Simulation summary

r²SCAN gives TiRb$_2$CsF$_7$ in P4/mbm an effective mass of electrons along the crystallographic c axis of 28 m₀.

r2SCAN+rVV10 predicts that CuKTe in P$\bar{6}$m2 has an in-plane (ab) hole effective mass of 0.28 m₀ and a hole effective mass along c of 5.8 m₀.

r2SCAN+U gives TiMn$_3$MgO$_8$ in C2/m a theoretical energy band gap of 1.34 eV.

r²SCAN predicts that silver fluoride in P6$_3$/mcm has an in-plane (ab) hole effective mass of 2.8 m₀ and a hole effective mass along c of 18 m₀.

r2SCAN+rVV10 shifted to the HSE06 gap predicts that Ba$_3$Se$_2$Br$_2$ in C2/m has a RI at 589 nm (47° from the c axis) of 1.93, a n (λ = 589 nm, E at 32° to a) of 1.99 and an index of refraction for b-polarized light (589 nm) of 2.00.

r²SCAN gives Rh$_2$CoGe$_4$ in C2/m a cell volume per atom of 16.1 Å^3/atom.

r²SCAN predicts that Au$_5$Ag$_4$Cu$_2$ in Pbam has a DOS at the Fermi level (SOC included) of 0.26 per eV per atom.

r²SCAN gives Ni$_8$Co$_4$Fe in C2/m an elastic constant C$_{44}$ of 162 GPa, an elastic constant C$_{55}$ of 92.0 GPa, an elastic constant C$_{66}$ of 154 GPa, an elastic constant C$_{15}$ of 31.5 GPa, an elastic constant C$_{25}$ of 5.7 GPa and an elastic constant C$_{35}$ of -40.3 GPa.

r2SCAN+rVV10 predicts that Tl2NdBiS4 in P2/m has a DOS effective mass m$_d$* of the conduction band of 0.36 m₀, an effective conduction band density of states (300 K) of 5.5e+18 per cm³, a splitting between the lowest and second-lowest conduction bands of 0.35 eV, a m$_h$ of 0.43 m₀, a m*$_{DOS}$,h of 0.42 m₀ and a 300 K effective density of valence-band states N$_V$ of 6.9e+18 per cm³.

r²SCAN predicts that PdTiAs in Pnma has an electronic density of states at the Fermi level N(E$_F$) of 0.31 per eV per atom.

r²SCAN gives Hf$_4$CN in Imma an ε$_1$ at 633 nm of 1.7 and an imaginary relative permittivity (2nk) at 633 nm of 16.

r²SCAN gives NaCu(IO3)3 in P-1 an E_above_hull of 0.0 meV per atom, a crystal binding energy relative to isolated atoms of 3.05 eV atom⁻¹, a ρ$_{calc}$ of 4.87 g/cm^3 and a formation energy with SOC of -0.590 eV atom⁻¹.